First-principles data

At the r²SCAN+rVV10 level, Ga substituting for Fe in L12 Ni3Fe [Pm-3m] (1 in 8) shows a ΔE_sub of -0.6 eV.
At the PBEsol level, CoAgCs2I5Cl [Cm] shows an atomic volume of 36 Å^3/atom.